First-principles data

PET-OMAD-S (machine-learned potential) run on Ti4TaNbRu6 in Amm2 finished: S-wave velocity of the polycrystalline material = 2.953 km/s, Debye temperature from elastic wave velocities = 402.9 K